Computed values

## PbTi3O7 in P21/m, -3% uniaxial strain along [010]
DFT-PBEsol results
ΔE vs. the undeformed cell: 7.584 meV atom⁻¹
uniaxial normal stress (compression negative): -6.522 GPa

## dinickel germanide in P6_3/mmc, No. 194, +1.6% strain along [11-20], no Poisson relaxation
PET-OMAD-S (machine-learned potential) results
ΔE vs. the undeformed cell: 2.509 meV atom⁻¹
uniaxial normal stress (compression negative): 4.247 GPa

## WMoTa2Si2C6 in Cm, No. 8, under biaxial strain of +2.4% in the (001) plane
SevenNet-l3i5 (machine-learned potential) results
ΔE vs. the undeformed cell: 10.93 meV atom⁻¹
average in-plane normal stress (+ tensile, − compressive): 5.712 GPa

## Rb2AgTlF6 in C2/m, -1% uniaxial strain along [100]
DFT-PBEsol results
ΔE vs. the undeformed cell: 0.207 meV atom⁻¹
uniaxial normal stress (compression negative): -0.276 GPa

## B20 cobalt monosilicide, under biaxial strain of -1.5% in the (110) plane
DFT-PBEsol results
ΔE vs. the undeformed cell: 7.070 meV atom⁻¹
average in-plane normal stress (+ tensile, − compressive): -7.202 GPa

## vanadium chromium ruthenium nitride (V2CrRuN4) in P3m1, No. 156, -3.6% strain along [1-100], no Poisson relaxation
PET-OMAD-S (machine-learned potential) results
ΔE vs. the undeformed cell: 19.50 meV atom⁻¹
uniaxial normal stress (compression negative): -21.61 GPa

## Sb2AsS2 in C2/m, No. 12, under biaxial strain of +0.75% in the (001) plane
rVV10 results
ΔE vs. the undeformed cell: 0.589 meV atom⁻¹
average in-plane normal stress (+ tensile, − compressive): 0.486 GPa

## vanadium nitride (V4N) in Pm-3m, No. 221, under biaxial strain of -1% in the (110) plane
MACE-MPA-0 (machine-learned potential) results
ΔE vs. the undeformed cell: 1.185 meV atom⁻¹
average in-plane normal stress (+ tensile, − compressive): -1.584 GPa

## Rb2SBr4 in I4/mmm, No. 139, +1.5% [100]/[001] shear strain
rMS-RPBEl results
ΔE vs. the undeformed cell: 0.081 meV atom⁻¹
shear stress τ: 0.037 GPa

## Hg3CdSTe3 in Amm2, No. 38, under biaxial strain of -1% in the (001) plane
DFT (r2SCAN) results
ΔE vs. the undeformed cell: 0.857 meV atom⁻¹
average in-plane normal stress (+ tensile, − compressive): -0.392 GPa

## Mn5Ga2Ge in I-4m2, -1% biaxial strain in the (001) plane
MACE-MPA-0 (machine-learned potential) results
remark: not the ground state
ΔE vs. the undeformed cell: 0.891 meV atom⁻¹
average in-plane normal stress (+ tensile, − compressive): -1.090 GPa

## Mg4Ca4Si3Ge in I4mm, No. 107, under biaxial strain of +0.5% in the (001) plane
DFT (r2SCAN) results
ΔE vs. the undeformed cell: 0.332 meV atom⁻¹
average in-plane normal stress (+ tensile, − compressive): 0.502 GPa

## Fe-Mn compound Fe2Mn in C2/m, No. 12, +3% strain along [010], no Poisson relaxation
PET-OMat-S (machine-learned potential) results
ΔE vs. the undeformed cell: 5.975 meV atom⁻¹
uniaxial normal stress (compression negative): 5.050 GPa

## InAg3P2O8 in C2/m, No. 12, under biaxial strain of +3% in the (001) plane
MACE-MPA-0 (machine-learned potential) results
ΔE vs. the undeformed cell: 7.218 meV atom⁻¹
average in-plane normal stress (+ tensile, − compressive): 2.841 GPa

## Hg2Zn3S2Te3 in R3m, -1.5% uniaxial strain along [1-100]
N12 results
ΔE vs. the undeformed cell: 0.887 meV atom⁻¹
uniaxial normal stress (compression negative): -0.701 GPa

## Mn-Ru-Pb compound MnRu4Pb3 in I4/mmm, No. 139, under biaxial strain of +1.6% in the (001) plane
MACE-MPA-0 (machine-learned potential) results
ΔE vs. the undeformed cell: 6.502 meV atom⁻¹
average in-plane normal stress (+ tensile, − compressive): 3.749 GPa